[DD-r2SCAN] diamond cubic elemental silicon, C(Si)–Te(Si) center, overall spin moment 1 μB when the defect charge is +1, 0 μB when it is 0: mass-weighted atomic displacement between the relaxed +1 and 0 charge states = 0.87 amu^½ Å, largest single-atom relaxation between charge states +1 and 0 = 0.08 Å
[HSE06] α-quartz SiO2 [P3221], Zr on Si's site next to Zr on Si's site, net spin 1 μB at charge +1 and 0 μB at charge 0 (remark: it has rearranged away from the named sites; the pair isn't bound at some charges): mass-weighted atomic displacement between the relaxed +1 and 0 charge states = 8.05 amu^½ Å, largest single-atom relaxation between charge states +1 and 0 = 0.62 Å